Computed values

crystal  space group  case  theory  remark  result  observed
SrLaPd2As2  #44  -  SevenNet-0 (machine-learned potential)  -  Hill-averaged shear modulus GH 23.69 GPa; isotropic Young's modulus in the Voigt–Reuss–Hill (VRH) scheme 64.28 GPa; highest zone-center phonon frequency of the computed cell 175.8 cm^-1; LaPdAs–SrPdAs mixing energy (P63/mmc endmembers as reference) -0.256 meV/atom; ν_VRH 0.357; aggregate compressional wave velocity VP 3.900 km s⁻¹  -
W2Mo2S5Te3  P3m1  -  r2SCAN+rVV10  -  lattice parameter along the a axis 3.300 Å; c 26.14 Å  -
SiGe  #25  P_Si defect (site 3 of 5), 1 out of 16  HSE06 hybrid DFT  -  calculated largest eigenvalue gap in the neighborhood of the Fermi level 0.984 eV; calculated HOMO-LUMO gap 0.000 eV  Si0.5Ge0.5 (alloy, amorphous): optical gap 1.45 eV (film, hydrogenated a-Si,Ge:H, about 50 at.% Ge, glow discharge, Tauc plot)
Hf5Ga (010) surface  #65  13.1 Å slab  SCAN+rVV10  -  vacuum work function 4.2 eV  -
VCr3 (010) surface  #63  8.0 Å slab  r2SCAN meta-GGA  -  vacuum work function 4.9 eV  -
YSc2Ag3S6  #157  -  SCAN+rVV10  -  electron band mass 0.75 m₀  -
VZnGa2 (100) surface  #119  9.1 Å slab  HSE06 hybrid DFT  -  magnetic moment 0.5 μB per atom  -
TaGeSb  -  slab cut parallel to the (100) plane, ~7 Å thick, indexed on the ordered crystal's axes  mBEEF  -  vacuum work function 4.5 eV  -
WSi2C3  Imm2  (100) surface, 7.6 Å film  HSE06 hybrid DFT  doubtful: it includes the strain energy of another functional's geometry  specific surface energy 2.0 J/m^2  -
Ni4Cu4Zn (001) surface  #139  5.3 Å slab  DFT (PBEsol)  -  vacuum work function 5.0 eV  -
K2ThSnSe4  #10  neutral Th_K defect (site 2 of 2), 32 atoms per supercell  r2SCANh  -  calculated largest eigenvalue gap in the neighborhood of the Fermi level 0.947 eV; calculated HOMO-LUMO gap 0.000 eV  -
TaWS3Se  #1  Bi_Se defect (next to 2 Ta and 1 W), 1 out of 4  PET-MAD-S 1.6 (machine-learned potential)  doubtful: it includes the strain energy of another functional's geometry  substitution energy 2.1 eV  -
Ag2V2TiS6  C2/m  -  PET-MAD-S 1.6 (machine-learned potential)  -  ΔHf -0.9 eV atom⁻¹  -
Hf4SnGe  #124  -  SevenNet-0 (machine-learned potential)  without LO-TO splitting  ω_max(Γ) 263 cm^-1  -
CaCu2O3  #59  Au_Cu defect, 1 out of 16  r2SCAN+D3(BJ)+SOC  doubtful: the cells may differ in a second way, such as a distortion that only some of them made, so their differences needn't come from the stated change  electronic density of states near the Fermi level (within about 0.4 eV) 0.254 states/eV per atom  -
Ba2PdSn3  #69  -  r2SCAN meta-GGA  -  electronic density of states near the Fermi level (within about 0.4 eV) 0.523 states/eV per atom  -